First-principles data

When MnO(SeO<sub>4</sub>) (space group #15) is calculated with r2SCAN+U, the C11 is 90.4 GPa, the C12 is 60.6 GPa, the C13 is 54.7 GPa, the C22 is 144 GPa, the C23 is 42.9 GPa and the C33 is 242 GPa.
When La4InBiO (space group Cmcm) is calculated with r2SCAN+rVV10, the ⟨V<sub>Bader</sub>⟩(La) is 26.5 Å^3, the ⟨V<sub>Bader</sub>⟩(In) is 43.7 Å^3, the ⟨V<sub>Bader</sub>⟩(Bi) is 46.0 Å^3 and the ⟨V<sub>Bader</sub>⟩(O) is 13.2 Å^3.
We ran r2SCAN on Hf<sub>2</sub>ON<sub>2</sub> (space group #1) and found that its dE_g/dP is -6.1 meV/GPa, its calculated V(dE_g/dV) is 1.38 eV, its calculated change in the smallest direct energy gap per unit volumetric strain is 0.80 eV and its bulk modulus B is 226 GPa.
When ZrTi<sub>2</sub>Co<sub>9</sub> (space group #166) is calculated with r2SCAN, the net magnetic moment μ is 0.9 Bohr magnetons per atom.
When Ni<sub>3</sub>Cu<sub>4</sub>Zn (space group #12) is calculated with r2SCAN, the nickel 3d density of states at the Fermi energy per eV per nickel atom is 0.77, the copper 3d density of states at the Fermi energy per eV per copper atom is 0.10 and the zinc 3d density of states at the Fermi energy per eV per zinc atom is 0.009.
We ran HSE06 on GaIrS<sub>3</sub> (space group #11) and found that its calculated bandgap energy is 1.9 eV.
We ran r2SCAN on Zr<sub>2</sub>RhZn (space group #123) and found that its 450 nm reflectance is 45 %, its 550 nm reflectance is 54 %, its 633 nm reflectance is 60 % and its 650 nm reflectance is 60 %.
When ThPa<sub>2</sub>O<sub>7</sub> (space group #166) is calculated with r2SCAN, the mean Bader charge on thorium atoms is 2.77 e, the mean Bader charge on protactinium atoms is 3.01 e and the mean Bader charge on oxygen atoms is -1.26 e.